- orthorhombic Ti3Ta2NbGe4 (Amm2): r2SCAN formation energy per atom -0.6 eV/atom
- monoclinic Zr3Ti2S10 (C2/m), two-dimensional crystal, 1 ML: MACE-MPA-0+D3(BJ) (machine-learned potential) (remark: doubtful) formation energy per atom -1.4 eV/atom
- cubic Mn4Rh4Co3IrSi4 (P-43m): HSE06 (remark: doubtful: it includes the strain energy of another functional's geometry) formation energy per atom -0.7 eV/atom
- monoclinic AgSeO3 (P2_1/m), two-dimensional crystal, 1 ML: r²SCAN+D3(BJ) formation energy per atom -0.4 eV/atom
- orthorhombic AlSiP3 (Pnma): r2SCAN formation energy per atom -0.4 eV/atom
- orthorhombic Cs2AgCuBrCl5 (Fmm2): r2SCAN formation energy per atom -1.3 eV/atom
- tetragonal Li4La3SbO8 (I4mm): PBEsol formation energy per atom -2.5 eV/atom
- Zn4Se3Te (I-42m): r2SCAN formation energy per atom -0.8 eV/atom
- hexagonal Hf3Zr3CoAlIn (P-6): PBEsol formation energy per atom -0.3 eV/atom
- Y3BiTe2 (C2/m): PBEsol (remark: doubtful: it relaxed to a cell whose proportions differ from the given one's by over 8%) formation energy per atom -1.3 eV/atom
- tetragonal Mg2ScTiRh2Pt2 (P-42m): SCAN (remark: doubtful: it includes the strain energy of another functional's geometry) formation energy per atom -1.0 eV/atom
- tetragonal Mn4NiPd5Cu2 (I4/mmm): r2SCAN formation energy per atom -0.4 eV/atom
- Yb2Ni4As3P (Amm2): MACE-MPA-0 (machine-learned potential) formation energy per atom -0.8 eV/atom
- tetragonal YbNbO4 (I4_1/amd): MACE-MPA-0 (machine-learned potential) formation energy per atom -2.7 eV/atom
- tetragonal YCu4Zn2 (I4/mmm): N12 (remark: doubtful: it includes the strain energy of another functional's geometry) formation energy per atom -0.2 eV/atom
- orthorhombic CuNi2In (Cmcm): TPSS (remark: doubtful: it includes the strain energy of another functional's geometry) formation energy per atom -0.1 eV/atom
- monoclinic Rh5Cu (C2/m): PBEsol formation energy per atom 0.1 eV/atom
- monoclinic Bi2SbGaTe6 (Pm): PBEsol (remark: doubtful: it includes the strain energy of another functional's geometry) formation energy per atom -0.2 eV/atom
- rhombohedral LiYPo2 (R-3m): PET-MAD-S 1.6 (machine-learned potential) formation energy per atom -1.2 eV/atom
- hexagonal Nb4AlSiC2 (P-6m2): r2SCAN formation energy per atom -0.6 eV/atom
- TiCu7Au2 (C2/m): r2SCAN formation energy per atom -0.1 eV/atom
- orthorhombic Cu2SiSeTe2 (Cmc2_1): HSE06 formation energy per atom -0.2 eV/atom
- rhombohedral SnAs (R3m), two-dimensional crystal, 1 ML: rVV10 formation energy per atom 0.1 eV/atom
- cubic TiRhCoSn (F-43m): PET-OMat-S (machine-learned potential) (remark: not the ground state) formation energy per atom -0.5 eV/atom